Benchmark for Na2CO3 (P63/mmc)

Lattice constant c. Calculations give 6.344 Å with PBE, 6.096 Å with r2SCAN and 6.281 Å with HSE06. Measurements give 6.75 Å (α, Na2SO4(I) type, high-temperature hexagonal phase).

Lattice constant a. Calculations give 5.218 Å with HSE06, 5.273 Å with PBE and 5.217 Å with r2SCAN. Experiment gives 5.22 Å (α, Na2SO4(I) type, high-temperature hexagonal phase).